{"formula": "TlIO2F2", "sg": "Pca21", "xc": "r²SCAN", "volume per atom [A^3/atom]": 19}